* gaseous trifluoromethane (CHF3), C atom (bonded to H and 3 F), gas phase, single molecule: r²SCAN ΔSCF on r²SCAN+rVV10 geometries binding energy Eb of the carbon 1s level with respect to the vacuum level on a scale anchored to one measured peak 299.07 eV, C 1s binding energy shift relative to C bonded to 4 H in gas-phase CH4 8.23 eV, initial-state contribution to the C 1s core-level shift relative to C bonded to 4 H in gas-phase CH4 7.63 eV, C 1s final-state shift (screening part only) vs. C bonded to 4 H in CH4(g) 0.60 eV
* aqueous conversion of [Co(NH3)(H2O)5]³⁺ (octahedral, singlet) to [Co(NH3)(H2O)5]³⁺ (octahedral, quintet): PBE0-D3(BJ)/SMD//B3LYP-D4 with no outer waters (remark: not checked against measurements) standard free energy change ΔG° at 25 °C 23.1 kJ/mol